DFT results

Ag2HgSiS4 (I-4) | r2SCAN+rVV10 | density: 5.38 g/cm³ | signed distance to the hull of all other phases (positive above): -2 meV/atom | atomization energy per atom: 3.44 eV/atom
AgNiPS4 (Pna21) | r2SCAN+rVV10 | density: 3.97 g/cm³ | atomization energy per atom: 3.72 eV/atom
Cu8Os4Ta3NbO24 (R-3) | r2SCAN+U | density: 8.84 g/cm³ | signed distance to the hull of all other phases (positive above): 72 meV/atom | DOS(E_F): 0.07 per eV per atom
LaF2 (I4/mmm), no spin | DFT-r2SCAN | density: 5.88 g/cm³ | atomization energy per atom: 5.67 eV/atom | DOS(E_F): 0.658 per eV per atom
Al4As2Se3 (P1) | r2SCAN+rVV10 | density: 3.81 g/cm³ | signed distance to the hull of all other phases (positive above): 9 meV/atom | atomization energy per atom: 4.06 eV/atom
Rh3V2O10 (P-421m) | r2SCAN+rVV10 | density: 6.29 g/cm³ | signed distance to the hull of all other phases (positive above): 20 meV/atom | atomization energy per atom: 5.42 eV/atom | DOS(E_F): 0.20 per eV per atom
Na3Ba3GaAs4 (P63mc) | DFT-r2SCAN | density: 4.23 g/cm³ | signed distance to the hull of all other phases (positive above): 8 meV/atom | atomization energy per atom: 3.14 eV/atom
LiInS (P4/nmm) | r2SCAN+rVV10 | density: 4.12 g/cm³ | signed distance to the hull of all other phases (positive above): 166 meV/atom | atomization energy per atom: 3.29 eV/atom
MgTi3O6 (R3) | DFT-r2SCAN | density: 4.26 g/cm³ | signed distance to the hull of all other phases (positive above): 16 meV/atom | atomization energy per atom: 6.47 eV/atom | DOS(E_F): 0.25 per eV per atom
CuHgPCl (P-1) | r2SCAN+rVV10 | density: 6.71 g/cm³ | signed distance to the hull of all other phases (positive above): 38 meV/atom | atomization energy per atom: 2.84 eV/atom | DOS(E_F): 0.16 per eV per atom
Zn2FeScO5 (P63mc) | r2SCAN+U | density: 4.97 g/cm³
Y2ScNi2Bi5 (Pm) | r2SCAN+rVV10 | density: 8.97 g/cm³ | signed distance to the hull of all other phases (positive above): 73 meV/atom | atomization energy per atom: 4.15 eV/atom | DOS(E_F): 0.16 per eV per atom